How well do first-principles methods describe Li3AuO3 (P42/mnm)?

### Lattice constant c
| source | value | notes |
|---|---|---|
| DFT (PBE) | 3.611 Å | calculated |
| lab | 3.576 Å | X-ray powder diffraction |